Calculated properties

Crystal & Space group & Case & Theory & Rate at which polar phonons scatter electrons in the pure crystal at 900 K [per ps] & Seebeck coefficient with 10¹⁹ electrons per cm³ at 900 K by AMSET [μV/K] \\
\hline
HgAsP & Pna2₁ & temperature: 900, bands: hse06, carriers: electrons, doping: 19 & AMSET without the carriers' screening of phonons (r2SCAN's bands fitted to HSE06's, with spin-orbit coupling) & 81.6 & -319 \\